Calculated properties

## RuCuAl [P4/nmm], on the lattice of FeCuAl
r²SCAN results
softest optical mode frequency at q = 0 (negative if unstable): 137.3 cm-1

## HfIr2Pt [Cmmm]
SevenNet-0 (machine-learned potential) results
maximum zone-centre vibrational frequency of the computational cell: 144.2 cm-1

## MgSc2SnO6 [R3], at a pressure of 4 GPa
DD-r²SCANH results
calculated direct gap E_g,dir: 6.927 eV

## Cd5STe4 [R3m]
r²SCAN+D4 results
remark: doubtful: it includes the strain energy of another functional's geometry
ΔH_f: -0.6 eV per atom

## PdAuIn2 [Immm]
GGA-PBEsol results
atomic volume: 18 Å³/atom

## VIrAl2 [P4/mmm]
HSE06 results
remark: without LO-TO splitting
highest optical phonon frequency at Γ: 402 cm-1

## Pb3S2Se [C2/c], (001)-plane biaxial strain: -1.6%
r²SCAN results
remark: without LO-TO splitting
highest optical phonon frequency at Γ: 214 cm-1

## CdIn2SiO6 [R3], +0.75% biaxial strain in the (0001) plane
HSE06 results
calculated direct gap E_g,dir: 3.187 eV